Formula & Symmetry & System & Method & Result \\
\hline
Al4P3Sb & Amm2 & - & DFT (PBE) & G$_H$ 40.78 GPa; Young's modulus E in the Hill approximation 102.7 GPa; Poisson's ratio (Hill) 0.259; Vickers hardness (empirical model) 6.158 GPa; isotropic aggregate V$_P$ 6.556 km s⁻¹ \\
Al3PAs2 & I-4m2 & +3.6% uniaxial strain along [001] & GFN1-xTB (tight binding) & total energy per atom referenced to zero strain 5.097 meV per atom; uniaxial stress (+ tensile, − compressive) 2.217 GPa \\